tetragonal Ba2Pt4Ge3Bi (P-4m2) | r²SCAN | bandwidth of hyperbolic dispersion 0.00 eV | mean imaginary dielectric constant ε₂ due to interband transitions at wavelengths of 800 to 2500 nm 32